Calculated properties

AgIn(CO3)2 (R-3), point defect N_O by r2SCAN, against HSE06's band edges => acceptor ionisation energy (EA − EV) 2.16 eV, energy depth of the deepest N-related level 2.01 eV
Fe3Ni4Al8 (Pm-3m) by r²SCAN => density ρ 5.48 g/cm3, energy above the convex hull of competing phases 25 meV atom⁻¹, cohesive energy 4.57 eV atom⁻¹, DOS at EF 0.32 per eV per atom
Cd14GeTe16 (Pmm2) by r2SCAN+rVV10 => net spin moment 0.00 μB per atom
BiZnO3(0001) (R3) by r²SCAN => surface formation energy 0.55 J/m2
MnFe6Al (Cmmm), (100) surface by r²SCAN => surface formation energy 2.36 J/m2
Sr29La2O32 (Cmmm) by HSE => computed band-gap energy 4.53 eV
Ca3Al2Si3O12 (Ia-3d) by HSE => formation energy -3.15 eV atom⁻¹ [observed: formation enthalpy -1587.8 kcal/mol (grossular, 298 K)]
HgSb2F12 (R-3) by r2SCAN+rVV10 => B0 22 GPa